DFT results

GGA-PBE gives Ga12Te9Se2S (P31m) a theoretical bandgap energy of 0.36 eV.

HSE06+D3(BJ) predicts that InGa3As3Sb(010) surface (Cm) (10.4 Å film) has a theoretical bandgap energy of 1.26 eV.

When bulk InGaO3 (β-Ga2O3 type, C2/m) is measured, the band gap is 3.3 eV (approximate). PBEsol+D3(BJ) gives InGaO3(0001) surface (R-3) (18.6 Å film) a theoretical bandgap energy of 1.89 eV.

In experiments on bulk GaAs (zincblende, F-43m), the band gap is 1.4 eV. HSE06@PBE predicts that zinc-blende GaAs(110) surface (16.3 Å film) has a theoretical bandgap energy of 1.25 eV.

GGA-PBE predicts that CuNi2O4 (Fd-3m) has a theoretical bandgap energy of 0.00 eV.

As measured, bulk PbSe (cubic, Fm-3m) has a band gap of 0.27 eV (300 K). HSE06@PBE gives an ultrathin sheet of PbSe (Cmcm) (3 layers) a theoretical bandgap energy of 1.43 eV.

PW91 predicts that RhIrO4 (Cmmm) has a theoretical bandgap energy of 0.00 eV.

GGA-PBE predicts that BaSrZr2O6 (I4mm) has a theoretical bandgap energy of 3.25 eV.